First-principles data

With PBEsol on HSE06 geometries, we obtain for As on Si's site next to Sc on Si's site in 4H-SiC (P63mc) (4H polytype, charge +1, spin 1/2, on the hexagonal site of Si and the quasi-cubic site of Si, about Cs symmetry, nucleus: Sc with 5 C at 2.09 to 2.89 Å, part of the defect, 2.16 Å from the atom with the most spin) (remark: transition-metal guests' couplings missed their lab check) an isotropic ⁴⁵Sc hyperfine coupling a of 3.52 MHz and an axial ⁴⁵Sc hyperfine coupling b (A∥ = a + 2b) of 22.1 MHz.